DFT results

Compound & Symmetry & System & Functional & Result \\
\hline
Ba2HFBr2 & P-4m2 & - & MVS & hole conductivity effective mass (directional harmonic mean) 1.991 m₀ \\
AgGaS2 & R3m & on the lattice of AgAlS2 & DFT-r2SCAN & hole conductivity effective mass (directional harmonic mean) 0.592 m₀; optical transition energy (median) 5.307 eV \\
trigonal BeZn$_{5}$S$_{5}$Se & P3m1, #156 & - & HLE17 & hole conductivity effective mass (directional harmonic mean) 0.550 m₀ \\
monoclinic B$_{4}$SbAsP$_{2}$ & Pm, #6 & - & DFT-r2SCAN & hole conductivity effective mass (directional harmonic mean) 0.323 m₀ \\